Ta_Ni in FM Ni(100) (site depth 5.2 Å) / rev-vdW-DF2 / Δz of Ta from the topmost clean-surface atoms (positive outward): -5.14 Å / off-site displacement of Ta: 0.06 Å / shortest Ta–Ni distance: 2.49 Å / Ta Bader charge: 1.22 e / shift in the total slab moment: -4.4 μ_B / max. host atom displacement: 0.14 Å